First-principles data

We ran LDA on an As-on-Ge substitution (As$_{Ge}$) (next to 2 Ge and 8 Ti) in Ti$_{4}$TaGe$_{3}$ [C2/c] (1-in-12 replacement) (remark: doubtful: it includes the strain energy of another functional's geometry) and found that its substitution energy E$_{sub}$ is -0.34 eV.